We ran ωB97X-D3(BJ) on the reactant complex of the gas-phase ligand exchange Pt(MeCp)(CH3)3 + AlH3 → PtH(CH3)3 + AlH2(MeCp) (singlet) and found that its r_Al–C (bond formed during the reaction) is 2.96 Å and its Mayer bond order of the Al–C bond formed in the reaction is 0.06.
When C6H6 adsorbed on Rh(211) is calculated with rev-vdW-DF2, the shortest C–Rh bond length between adsorbate and surface is 2.16 Å and the maximum C-C bond length within the adsorbate is 1.46 Å.
When the aqueous oxidation of the Ge-H bond of GeH(GeH3)2-H (a cluster model of germanium) by H2O2 with NH3 (3 further explicit waters, etchant at 1 mol/L, its parts already together, one-step oxidation) is calculated with ωB97M-V/SMD//B3LYP-D4 (remark: this method missed its lab check; probably too high, as this functional overestimates saddles with a long O-O bond), the Gibbs energy of the transition state relative to the separated reactants (Ge-O forms, H-O forms, Ge-H breaks, O-O breaks and H transfer, 25 °C) is 154.7 kJ/mol.
When the reaction O-H* + MoCl5 → O-MoCl4* + HCl at a full inhibitor layer of CF3COOH (bound by CF3COOH + OH* → C2O2F3* + H2O; 3.6 per nm²) on a-Al2O3 with a surface OH coverage of 7.2 per nm² (cell footprint 1.11 nm²) is calculated with r2SCAN+rVV10 (remark: one patch of a glass that a learned potential made; the slab has a lower form), the Bader partial charge on the reacting O atom in the transition-state structure is -1.34 e, the Bader partial charge on the reacting H atom in the transition-state structure is 0.47 e, the Bader partial charge on the reacting Mo atom in the transition-state structure is 2.19 e and the Bader partial charge on the reacting Cl atom in the transition-state structure is -0.47 e.
When wurtzite Al0.67Sc0.33N co-doped with Mg (4.17% of cation sites) and Hf (4.17% of cation sites) (fully relaxed, single Al28Sc16Hf2Mg2N48 SQS) is calculated with r2SCAN meta-GGA (remark: the same calculation in r2SCAN+rVV10 missed its lab check), the thickness-extensional coupling factor squared, k_t² is 22.5 %.
We ran r2SCAN meta-GGA on an In atom (bonded to 4 O and 1 H; to 5 O without the defect; 2.04 Å from the defect) at an O vacancy holding one H (charge +1; as H on metal; the missing O was bonded to 1 In and 3 Zn; nearest metals Zn at 1.9 Å, Zn at 2.0 Å, In at 2.0 Å, Zn at 2.8 Å and Zn at 3.3 Å) in am-InGaZnO4 (remark: not checked against measurements; a learned potential made the glass; includes a lasting rearrangement of the glass; without the cell's charged background, about 0.2 eV higher per unit of positive charge; with the core hole its sign may differ) and found that its initial-state ΔBE(In 1s) vs. the In mean in the defect-free film is 0.41 eV and its change in the atom's initial-state In 1s binding energy on introducing the defect is 0.49 eV.
We ran GGA-PBEsol on polar orthorhombic (Pca21) Hf0.5Zr0.5O2 ((001) film at -3% biaxial strain, one quasi-random Hf16Zr16O64 cell, uniform polarization reversal with the polar and spacer layers swapping roles) (remark: not checked against measurements) and found that its polarisation switching barrier is 62.3 meV per formula unit and its half the switched polarization along c is 63.9 μC/cm².
We ran PBE0-D3(BJ)//ωB97X-D3(BJ) on the gas-phase dissociation SeH(OMe) → Se(OMe) + H (remark: not checked against measurements) and found that its bond dissociation energy at 0 K is 2.87 eV.
We ran PBEsol ΔSCF on r2SCAN+rVV10 geometries on a C atom (bonded to 3 H and C; one of 5 alike) of intact adsorbed Ta(OEt)5 on silanol-terminated SiO2 (α-cristobalite, (101) face) with 4.9 single ≡Si–OH sites per nm² (surface coverage 0.61 nm⁻²) (remark: not checked against measurements) and found that its core-level C 1s binding-energy shift (relative to C bonded to 3 H and C in gaseous Ta(OEt)5) is -0.34 eV.
When one I atom filling a single Nb vacancy 4.1 Å beneath the Si-terminated (10-12) facet of NbSi2 (optimized geometry has I off its nominal site) is calculated with RPBE on rescaled rev-vdW-DF2 geometries (remark: the same calculation in rev-vdW-DF2 missed its lab check on pure metals; a host atom moved far off its site), the E_sub (I from HI(g) − ½H2(g), Nb to Nb(s)) is 6.57 eV.
When CF2 adsorbed on hydroxylated m-HfO2(-111), 2.3 terminal + 2.3 bridging OH nm⁻² (adsorbed as the whole molecule, 0.76 per square nanometre) is calculated with rev-vdW-DF2//r2SCAN+rVV10 (remark: not checked against measurements; at best metastable, as a reacted form is lower in r2SCAN+rVV10; a bond of the surface opens), the E_ads (negative for stable adsorption) is -1.45 eV.
We ran ωB97M-V//r2SCAN+rVV10 on the reaction AcOH → OAc* + H* (by O-H scission, opening one of the surface's Si-N bonds; AcOH = acetic acid) on beta-Si3N4 (0001) with 6.0 OH and 6.0 NH groups per nm² (cell footprint 1.50 nm²) (remark: r2SCAN+rVV10 missed its lab check on barriers; a higher saddle may lie on the way; a lower path may exist; the slab has a lower form) and found that its activation barrier relative to the adsorbed state is 1.87 eV and its transition-state energy referenced to the reactants at infinite separation is 1.06 eV.
We ran HSE06 ΔSCF on r2SCAN+rVV10 geometries on a surface Si atom (bonded to H and 2 Si, and to O of the adsorbate; 0.1 Å above the adsorbate-free surface's top heavy atom) beside reacted CF3COOH (inserted into a surface Si-Si bond) on H/Si(100)-(2×1) (1 ML, one H per dimer atom) (surface coverage 0.85 nm⁻²) (remark: other products may be lower) and found that its Si 2p3/2 BE (vs. E_vac of the adsorbate-free surface, one-point calibration to experiment) is 105.15 eV and its XPS chemical shift of Si 2p3/2 from the substrate component is 1.24 eV.
When O vacancy in amorphous Ga–Zn–O with a cation ratio Ga:Zn of 5:1 (simulation cell of 174 atoms, sample ID 8) is calculated with HISS (remark: a learned potential made the glass; not checked against measurements), the long-range migration barrier from the lowest-energy site, charge state +2 is 1.86 eV.
We ran HSE06 on r2SCAN+rVV10 geometries on 2H-WS2 (P63/mmc) with Nb on 3.12% of the W sites (5.7×10²⁰ cm⁻³) (bulk layered crystal, periodic array of neutral dopants, at the undoped r2SCAN+rVV10 lattice, no spin-orbit coupling) (remark: not checked against measurements) and found that its E_V − E_F is 0.362 eV and its depth of E_F below the CB edge is 1.850 eV.
When the elementary step CH3CO* + * → CH3C* + O* on RuAl(100) with Al termination is calculated with optB88-vdW//rev-vdW-DF2 (remark: the same calculation in rev-vdW-DF2 missed its lab check), the activation energy from the adsorbed reactant is 0.56 eV.
We ran RPBE on a Zn substitutional on Cu in khatyrkite (copper dialuminide) (remark: not checked against measurements) and found that its lowest eigenvalue of the elastic dipole tensor (positive for lattice expansion) is 2.6 eV, its P_2, elastic dipole tensor eigenvalue with P_1 ≤ P_2 ≤ P_3 (positive for expansion) is 2.6 eV and its largest eigenvalue of the defect force-dipole tensor (positive when the defect expands the lattice) is 2.8 eV.
We ran r2SCAN meta-GGA on tetragonal HfO2:Al,Ta (P42/nmc, 6.25% Al and 6.25% Ta relative to all cations) (ε_xx = ε_yy = +2% referred to the polar phase's (001) plane, this phase's own lowest-energy orientation, one SQS realization, Hf28Al2Ta2O64) (remark: the same calculation in r2SCAN+rVV10 missed its lab check; the tetragonal cell is distorted, and is tetragonal only on average) and found that its mean static dielectric constant at fixed strain is 32.5, its static relative permittivity perpendicular to the film plane, strain held fixed, 4-fold axis lying in the plane is 35.5, its minimum principal static dielectric constant (clamped, constant strain) is 17.0, its intermediate principal value of the clamped static dielectric tensor is 35.0 and its highest principal component of the static clamped-strain permittivity is 45.5.
We ran r2SCAN+rVV10//rev-vdW-DF2 on the reaction Zn(C2H5)2F* → Zn(C2H5)F* + C2H5* on Mo(110) (remark: this method puts whole depositions too far uphill; a bond is so stretched that an adsorbate may be little more than its pieces) and found that its reaction energy for separately adsorbed reactants and products is -0.67 eV.
We ran r2SCAN meta-GGA on a Zn atom (neighbours O at 1.89, 1.90 and 1.90 Å; nearest metal Zn at 3.01 Å; 2.31 Å from the defect) at an O vacancy (charge +2; the missing O was bonded to 1 In and 3 Zn; nearest metals Zn at 2.0 Å, Zn at 2.3 Å, In at 2.4 Å, Zn at 2.6 Å and Zn at 3.3 Å) in In-Ga-Zn oxide (amorphous, 1:1:4 metal atomic ratio) (remark: such values missed their lab check; a learned potential made the glass) and found that its zinc-67 quadrupolar coupling C_Q is 53.8 MHz and its asymmetry parameter of the nuclear quadrupole interaction is 0.24.
We ran GGA-PBEsol on (Al, F) co-substituted perovskite CaTiO3 (1 Al on Ti sites and 1 F on O sites per 8 formula units) (lowest-energy configuration found, zero stress, space group P1) (remark: not checked against measurements) and found that its frequency of the lowest optical mode at Γ in the 40-atom cell without LO-TO splitting is 80 cm-1 and its Gamma-point frequency of the top optical branch (40-atom cell, nonanalytic term omitted) is 805 cm-1.
We ran HSE06 hybrid DFT on a Mo substitutional on Ba in tetragonal barium titanium oxide in P4mm (remark: the perfect host is probably unstable at 0 K; less sure for a partly filled d or f shell; the host's gap is unsure) and found that its (3+/4+) CTL above the VBM is 1.76 eV, its (3+/4+) CTL below the CBM is 1.61 eV, its (2+/3+) CTL above the VBM is 2.11 eV and its (2+/3+) CTL below the CBM is 1.26 eV.
When the gas-phase reaction SiBr4 + H2O → SiBr3(OH) + HBr is calculated with transition-state theory on ωB97M-V//PBE0-D3(BJ) (remark: not checked against measurements; the barrier from the reactants' complex may be much higher), the base-10 logarithm of the per-molecule reaction rate in s⁻¹ at 200 °C and p(co-reactant) = 100 Pa is -5.8, the base-10 logarithm of the per-molecule reaction rate in s⁻¹ at 300 °C and p(co-reactant) = 100 Pa is -4.3 and the base-10 logarithm of the per-molecule reaction rate in s⁻¹ at 400 °C and p(co-reactant) = 100 Pa is -3.2.
We ran r2SCAN on r2SCAN+rVV10 geometries on a free-standing (001) slab of monoclinic (P21/c) HfO2 with 6 cation layers (2×1 cell, bare, doped with 1 Ti for Hf per 53 Å² cell, dopants in the middle layers) (remark: not checked against measurements) and found that its solution energy relative to rutile TiO2 and monoclinic HfO2 is 0.275 eV per Ti and its vacuum-level step change abs(ΔE_vac(doped) − ΔE_vac(undoped)) is 0.01 eV.